Calculated properties

With HSE03, we obtain for VCu7Ru (space group Imm2) (remark: doubtful: it includes the strain energy of another functional's geometry) a mixing energy relative to VRu8 and VCu8 in the I4/mmm structure of 66.43 meV per atom.